Simulation summary

We ran LAK ΔSCF on r²SCAN geometries on an O atom (bonded to 2 Si at 1.62 to 1.65 Å with an angle of 141°; 1.9 Å from the defect's centre; 3.3 Å into the amorphous SiO2 from the electrode's outer plane) at an O vacancy (1.7 Å into the amorphous SiO2 from the electrode's outer plane) in a stack of amorphous SiO2 between W(110) electrodes with 1.8 more O per nm² (remark: atoms' shifts narrowly missed their lab check; one small model of the interface; the stack has a lower, rebuilt form) and found that its core-level O 1s binding-energy shift (relative to the same atom without the defect) is -0.72 eV.

We ran HSE on near-interfacial oxygen vacancy in the Si4O5N2/Si(001) system (interface 1, depth 4.7 Å into a-Si4O5N2, 2 silicon neighbors) (remark: one site in one model; the defect moves or rebonds away from this site; its rebonding leaves an atom further out short of a bond; this method missed its lab check; includes rebonding) and found that its mass-weighted displacement ΔQ between the charge states (+1/0) is 13.4 amu^½ Å.

When O_i in a-In-Ga-Zn-O (In:Ga:Zn = 1:3:2) (charge -2, as an oxide ion, with O bonded to Ga at 1.94 Å, Ga at 1.98 Å, Ga at 2.02 Å, In at 2.26 Å) is calculated with r²SCAN (remark: a learned potential made the glass), the highest harmonic wavenumber of the defect's atoms, with the host held is 588 cm-1 and the Bader charge of that O is -1.32 e.

We ran rev-vdW-DF2 on gaseous Ti(C6H6NO)2(OtBu)2 (C6H6NO has SMILES [O-]Cc1ccccn1) (from the crystal, s.g. P21/c, 8 f.u./primitive cell) and found that its dipole moment is 6.30 D, its mean Ti-O bond length is 1.882 Å and its mean Ti-N bond length is 2.294 Å.

We ran r²SCAN+rVV10 on the etch step (*GeH)(*Si)2Si(OH) + H2O(g) → (*Si)2Si(OH)2 + *GeH2 (H2O breaking the Si-Ge dimer bond) on Si0.5Ge0.5(100) with mixed Si-OH/Ge-H dimer termination, on alternate sides of the row (initial Si coordination: O at 1.66, Si at 2.35, Si at 2.37, Ge at 2.47 Å, lateral cell area 1.22 nm²) (remark: one random arrangement of the alloy) and found that its length of the new Si-O bond in the product is 1.65 Å and its length of the new Ge-H bond in the product is 1.53 Å.

When N on Ge's site next to a vacancy of Ge in diamond-cubic Ge [Fd-3m] (at the measured lattice, charge -1, atom: Ge with 3 Ge at 2.49 to 2.50 Å, 2.0 Å from the defect) is calculated with PBEsol ΔSCF on r²SCAN geometries (remark: such values missed their lab check; the ground state's spin is unsure; one k-point can split like atoms by about 0.3 eV), the core-level Ge 2p binding-energy shift (relative to the perfect crystal) is -0.86 eV.

We ran rev-vdW-DF2 on cyclo[CH2CH2CH2CHCH] adsorbed on Mo/N-terminated β-Mo2N(001) (remark: this method missed its lab check on binding energies) and found that its harmonic free energy of adsorption at 10 Pa (200 °C) is -0.32 eV, its harmonic free energy of adsorption at 10 Pa (300 °C) is -0.03 eV and its harmonic free energy of adsorption at 10 Pa (400 °C) is 0.26 eV.

We ran RPBE//r²SCAN+rVV10 on the reaction NH3(g) → NH2* + H* (dissociative adsorption; NH2 goes to the Ga atom and H to the N atom) at two bonded surface atoms (bare Ga and bare N) on GaN (10-10) (clean, 1 Mg in nearest like top-layer site not bonded to reaction site) (cell cross-section 1.32 nm² parallel to the surface) (remark: r2SCAN+rVV10 missed its lab check on barriers) and found that its transition-state energy (relative to the separated reactants) is -0.11 eV and its reverse barrier is 1.72 eV.

We ran r²SCAN with HSE06 band edges on interstitial Ag in rutile MgF2 [P42/mnm] (in the growth that favours it most, with chemical potentials relative to the elements of 0 eV for Ag) (remark: a lower state may be missing; not checked against measurements) and found that its formation energy with Fermi level at valence band top (charge 0) is 6.67 eV.

When an F atom (bonded to Nb; F-Nb 1.84 Å) of intact adsorbed NbF5 on bare (111)-oriented copper surface (coverage 1.14 × 10¹⁴ cm⁻²) is calculated with r²SCAN ΔSCF on r²SCAN+rVV10 geometries (remark: its lab check passed, but had no case like this; a charge-transfer final state, so the main line may lie higher), the core-level F 1s binding energy (from the Fermi level, calibrated to one measured line) is 685.45 eV.

When BH3(ads) → BH2(ads) + H(ads) on Rh(211) with 1.7 nm⁻² of preadsorbed hexafluoroacetylacetonate (1.78 nm² cell, hfac: hexafluoroacetylacetonate) is calculated with harmonic transition-state theory on rev-vdW-DF2 (remark: this method missed its lab check on clean surfaces' barriers; the layer has a lower arrangement that the search missed; the search may have missed a lower arrangement of the layer), the log10 of the forward rate constant in s⁻¹ (200 °C) is 11.5, the log10 of the forward rate constant in s⁻¹ (300 °C) is 12.0, the log10 of the forward rate constant in s⁻¹ (400 °C) is 12.3 and the log10 of the backward rate constant in s⁻¹ (300 °C, per site at unit coverages) is 7.6.

When N diffusion along the coincidence interface of Cu(111) with Ta-terminated WC-type TaN(0001) (matched at 4:3 surface cells, rotated by 30°, TaN strained by -0.6% and -0.6%) is calculated with r²SCAN (remark: this method missed its lab check; an idealized interface), the migration barrier of the interstitial N (along [-101]) is 0.80 eV and the migration barrier of the interstitial N (along [1-21]) is 0.80 eV.

When a Ta–vacancy defect pair (Ta_Zr–V_O) in m-zirconium oxide (charge 0, spin 1/2, on the O site with 4 Zr at a mean 2.21 Å, about C1 symmetry, nucleus: Zr with 7 O at 2.04 to 2.27 Å, 3.58 Å from the atom with the most spin) is calculated with r²SCAN on HSE06 geometries, the net spin on the atom (in its Voronoi cell) is 0.006 electrons.

We ran PBE0-D3(BJ)/SMD//B3LYP-D4 on aqueous-phase Zn–O bond scission by HBr in the Zn(OH)(H2O)2–OZn(OH)(H2O)2 cluster model of In-, Ga-, Zn- or Sn-based oxides (IGZO, ITO, etc.) (extra explicit H2O: 3, etchant: 1 M and pre-associated, path: alternative to the lowest found, first step: metal binds the incoming group) (remark: this method missed its lab check; rough, as a constrained structure stands in for a saddle; the metal has fewer neighbors than in many solids, so may react far more easily than its film; the metal may hold too few waters; ωB97M-V's barriers on metals are below measured ones; forms with a further bridge, which can be much lower, were left out) and found that its Gibbs energy barrier at 25 °C (largest rise from the reactants or any minimum reached first) is 46.7 kJ/mol.

When the reaction TiCl4 → TiCl3* + Cl* (dissociative adsorption) on clean anatase TiO2(101) (calculated in a cell of 1.16 square nanometers) is calculated with transition-state theory on r²SCAN+rVV10 (remark: this method missed its lab check on barriers), the log10 of the rate constant of crossing the barrier in s⁻¹ (from the adsorbed state, 100 °C) is 9.4, the log10 of the rate constant of crossing the barrier in s⁻¹ (from the adsorbed state, 200 °C) is 10.3, the log10 of the rate constant of crossing the barrier in s⁻¹ (from the adsorbed state, 300 °C) is 10.9 and the log10 of the rate constant of crossing the barrier in s⁻¹ (from the adsorbed state, 400 °C) is 11.3.

We ran r²SCAN on a Nb-for-Ga substitution (Nb_Ga) in monoclinic gallia (Ga site with 6 O ligands, mean bond length 2.00 Å, net spin moment 0 μB when the charge is +2 and 1 μB when it is +1) (remark: the host also self-traps holes; such energies were too low in their lab check) and found that its vertical emission energy if radiative (hole capture at charge +1) is 1.35 eV.